Calculated properties

According to AM05, As$_2$Au$_2$BaMg [P-3m1, trigonal] has a volume of 22.4 Å³ per atom.

According to DFT-HSE06, Ga$_6$InSb$_7$ [R3, rhombohedral] has a density of 5.528 g/cm³, a mean distance to the nearest neighbour of 2.667 Å, a lattice constant a of 11.59 Å, a lattice constant c of 10.73 Å and a mean distance from the Sb site to its 4 nearest neighbours of 2.684 Å.

According to r2SCAN+rVV10, AlGa$_4$Ir [I4/mcm, tetragonal] (-3.6% biaxial strain in the (001) plane, other dimensions held) (remark: doubtful: the average over energy may be far from the value at the Fermi level itself, and can even change the other way) has a density of states within about 0.4 eV of the Fermi level of 0.344 states/eV per atom.

According to LDA (VWN), Co$_3$Ir$_3$W$_2$ [P-6m2, hexagonal] has a density of states within about 0.2 eV of the Fermi level of 0.828 states/eV per atom, a spin polarisation near the Fermi level of 10.00 % and a largest spin moment on one atom of 0.412 μB.

At the DFT-PBEsol level, CdNi$_7$ [Fm-3m, cubic] (on the lattice of Ni7Zn) shows a density of states within about 0.2 eV of the Fermi level of 1.258 states/eV per atom, a spin polarisation near the Fermi level of -65.59 %, a shear modulus (Hill average) of 107.9 GPa, a Young's modulus (Hill average) of 286.8 GPa, an elastic constant C11 of 357.6 GPa and an elastic constant C12 of 239.2 GPa.

At the optB88-vdW level, BaN$_2$Zr [R-3m, rhombohedral] (remark: doubtful: the average over energy may be far from the value at the Fermi level itself, and can even change the other way) shows a density of states within about 0.2 eV of the Fermi level of 0.148 states/eV per atom.

According to optB88-vdW, NScZr$_2$ [P6$_3$/mmc, hexagonal] has a density of states within about 0.2 eV of the Fermi level of 1.115 states/eV per atom.

According to DFT-r2SCAN, Au$_2$Ba$_3$OSr [C2/m, monoclinic] (+0.5% uniaxial strain along [010]) has a density of states within about 0.2 eV of the Fermi level of 0.746 states/eV per atom, an energy relative to the unstrained cell of 0.015 meV/atom and a uniaxial stress, positive in tension of 0.157 GPa.

According to EAM (force field), Ta$_4$W$_5$ [P-3m1, trigonal] (remark: without LO-TO splitting) has a highest zone-center phonon frequency of 187 cm⁻¹.

According to EAM (force field), Ag$_3$CoNi$_2$Pt$_6$ [Pm, monoclinic] (remark: without LO-TO splitting) has a highest zone-center phonon frequency of 248 cm⁻¹.

At the DFT-r2SCAN level, Al$_4$NP$_2$Sb [Amm2, orthorhombic] (+3% shear strain between [010] and [001]) shows a density of states within about 0.2 eV of the Fermi level of 0.126 states/eV per atom, an energy relative to the unstrained cell of 3.604 meV/atom and a shear stress of 1.964 GPa.

According to PET-MAD-S 1.6 (machine-learned potential), AlCa$_2$LiSe$_4$ [I-4, tetragonal] has a shear modulus (Hill average) of 9.97 GPa, a Young's modulus (Hill average) of 27.30 GPa, an elastic constant C11 of 50.68 GPa, an elastic constant C12 of 32.71 GPa, an elastic constant C13 of 31.07 GPa and an elastic constant C33 of 34.34 GPa.

At the AM05 level, Ge$_3$Si$_6$Sn [R3m, rhombohedral] (remark: doubtful: the gap is so narrow that the bands may be crossed or inverted) shows a calculated band gap of 0.09 eV.

According to vdW-DF-cx, a sheet of GeSeTe (+1% biaxial strain in its plane) (remark: doubtful) has a work function of 5.41 eV.

According to DFT-r2SCAN, FeLaSn$_2$ [Cmcm, orthorhombic] has a formation energy of -0.39 eV per atom.

At the DFT-r2SCAN level, Mg$_2$O$_7$Ta$_2$ [C2/m, monoclinic] (-0.5% uniaxial strain along [100]) shows a hole mass (harmonic mean over directions) of 1.575 m_e, a median energy of the optical transitions of 9.228 eV, an energy relative to the unstrained cell of 0.166 meV/atom and a uniaxial stress, positive in tension of -0.782 GPa.

At the PET-OMAD-S (machine-learned potential) level, Ge$_3$V$_2$Zr$_2$ [C2/m, monoclinic] shows a bulk modulus of 137 GPa.

According to DFT-r2SCAN, Ca6W2N6O [R-3] (at 9 GPa) has a hole mass (harmonic mean over directions) of 0.888 m_e and a median energy of the optical transitions of 5.550 eV.

According to PET-OMat-S (machine-learned potential), Mo2WPt6Cu3 [Cmmm] (+2% biaxial strain in the (001) plane) has a volume of 14.9 Å³ per atom.

According to MACE-MPA-0 (machine-learned potential), BaMnSb2O8 [C2/m] (remark: without LO-TO splitting) has a highest zone-center phonon frequency of 770 cm⁻¹.

At the DFT-HSE06 level, Al$_2$MgSiZn [I4mm, tetragonal] (remark: doubtful: it includes the strain energy of another functional's geometry) shows a formation energy of 0.02 eV per atom.

At the DFT-PBEsol level, AuCr$_2$Ni [P4/mmm, tetragonal] shows a volume of 12.8 Å³ per atom.

At the MACE-MPA-0 (machine-learned potential) level, Ni5Cu3 [Cmmm] shows a volume of 11.3 Å³ per atom.

According to vdW-DF3-opt2, C$_{18}$H$_8$N$_4$O$_2$ [C2/m, monoclinic] (at 2 GPa) has a calculated smallest direct gap of 1.287 eV.

According to DFT-HSE06, Pb2Hg3SeTe4 [Immm] has a density of states within about 0.2 eV of the Fermi level of 0.289 states/eV per atom.

At the SCAN+rVV10 level, GaNiZr$_4$ [P4/mcc, tetragonal] (at 9 GPa) shows a calculated band gap of 0.00 eV.

At the SCAN level, AlLiO$_6$PbSn [R3, rhombohedral] (remark: doubtful: it includes the strain energy of another functional's geometry) shows a formation energy of -2.04 eV per atom.

According to r2SCAN50, GeS2 [P42/nmc] (at 4 GPa) has a calculated smallest direct gap of 5.260 eV.

At the DFT-PBEsol level, BiLaNa$_2$S$_4$ [P-1, triclinic] shows a volume of 24.1 Å³ per atom.

According to PET-MAD-S 1.6 (machine-learned potential), a sheet of B2NSb (remark: without LO-TO splitting) has a highest zone-center phonon frequency of 1151 cm⁻¹.

According to vdW-DF-cx, Ca$_3$Se$_4$Sn [P4/mmm, tetragonal] has a calculated smallest direct gap of 0.528 eV.

At the DFT-PBEsol level, La3Cu3Sb4 [I-43d] (+1.5% biaxial strain in the (110) plane) shows a volume of 23.7 Å³ per atom.